* monoclinic BiMnSe3 in P21/m, monoclinic: HSE computed bandgap energy 0.00 eV
* triclinic Al2FeO12P3 in P1, triclinic: HSE computed bandgap energy 4.63 eV
* triclinic C16H15N2O3P in P-1, triclinic: r2SCAN+rVV10 computed bandgap energy 2.85 eV
* monoclinic CsNaS2Zn in C2/c, monoclinic: HSE computed bandgap energy 3.66 eV
* CaTa2N4 in Cmcm: GW (G0W0@r2SCAN) computed bandgap energy 1.13 eV
* monoclinic C8H8ClNO in Cc, monoclinic: HSE computed bandgap energy 4.55 eV
* CsRbNaSb in P-3m1: HSE computed bandgap energy 0.98 eV
* cubic Pd in Im-3m, cubic: r²SCAN computed bandgap energy 0.00 eV [experimental value: Pd (phase not stated): band gap = 0 eV (a metal, no gap)]